First-principles data

Compound; Case; Functional; Remark; Quadrupole coupling eQVzz/h of ⁴⁷Ti [MHz]; Field-gradient asymmetry η
anatase TiO2; Fe_Ti defect, charge -2, spin 2, about D2d symmetry, nucleus: Ti with 6 O at 1.87 to 2.02 Å, 3.02 Å from the atom with the most spin, mean of 4 alike; HSE06; not checked against measurements; 3.87; 0.68